Calculated properties

r2SCAN predicts that the Σ11 (113) symmetric tilt grain boundary about the [1-10] axis in fluorite CoSi2, with P substituting for Si (1.07 solute atoms per nm²) has a shortest P–Co interatomic distance of 2.16 Å, a shortest P–Si interatomic distance of 2.18 Å and an expansion normal to the boundary relative to the clean boundary of -0.01 Å.
optB88-vdW//rev-vdW-DF2 predicts that the surface step cyclo[CH2CH2CH2CH2CH]* → cyclo[CH2CH2CH2CHCH]* + H* on the Si-terminated C54-TiSi2(111) surface (remark: the same calculation in rev-vdW-DF2 missed its lab check) has a forward activation barrier from the adsorbed reactant of 1.23 eV.
transition-state theory on r2SCAN+rVV10 predicts that one Ar atom in amorphous hydrogenated silicon with 10 at.% hydrogen content (simulated as H12Si108) (at one cell's bottleneck, in a ring of 11 Si atoms, centred 0.77 Å from the nearest atom of the undisturbed glass, closest contact Ar to H 2.27 Å) (remark: not checked against measurements; a learned potential made the glass; uncertain by an order of magnitude or more; a real film may be far more permeable) has a base-10 logarithm of the gas permeability of that cell in mol/(m·s·Pa) at 25 °C in the dilute limit of -65.5, a base-10 logarithm of the gas permeability of that cell in mol/(m·s·Pa) at 200 °C in the dilute limit of -46.6 and a base-10 logarithm of the gas permeability of that cell in mol/(m·s·Pa) at 400 °C in the dilute limit of -37.0.
CCSD(T) with measured sublimation enthalpies gives the reaction MoH2(EtCp)2(g) + 7 N2H4(g) → Mo(s) + 14 HCN(g) + 17 H2(g) a ΔHr at 298 K of 10.37 eV.
ωB97M-V//ωB97X-D3(BJ) gives the gas-phase dissociative ionization e⁻ + Mo(C2Me2)(CO)4 → Mo(C2Me2)(CO)3⁺ + CO + 2 e⁻ (C2Me2: 2-butyne) (remark: not checked against measurements; far from the other functionals) a thermochemical threshold at 0 K of 8.52 eV.
r2SCAN+rVV10 predicts that a gain peak (mostly the C-H stretch of CH2 bonded to C and N; the higher in wavenumber of 2 such) in the infrared difference spectrum (after less before, reacting groups only, field normal to the surface, 20 cm-1 line width) of the step N-H* + Hf(NEtMe)4 → N-Hf(NEtMe)3* + HNEtMe on AlN(10-10), with one NH2 on each top Al and one H on each top N (0.9 nm² cell) (remark: noisy force constants; the product may have lower forms) has a harmonic vibrational wavenumber ν̃ of 3015 1/cm.
LAK on r2SCAN geometries gives an O atom (bonded to 1 In and 3 Zn; 3.78 Å from the defect) at an O vacancy holding one H (charge +1; as H on metal; the missing O was bonded to 4 Zn; nearest metals Zn at 2.0 Å, Zn at 2.1 Å, Zn at 2.2 Å, Zn at 2.6 Å and Zn at 3.6 Å) in amorphous In-Zn oxide (In:Zn = 1:5) (remark: such values missed their lab check; a learned potential made the glass; includes a lasting rearrangement of the glass) a ¹⁷O NMR quadrupolar coupling parameter C_Q of -2.13 MHz.
ωB97M-V//ωB97X-D3(BJ) predicts that the gas-phase ion-pair formation e⁻ + WCp(NO) → W(NO)⁺ + Cp⁻ + e⁻ (remark: not checked against measurements; a ground state's spin is unsure; spin-contaminated) has a thermochemical threshold at 0 K of 10.45 eV.